Simulation summary

- Zr2PCl2 in P-3m1: r2SCAN+rVV10 difference between the highest and the lowest plasma frequency 4.91 eV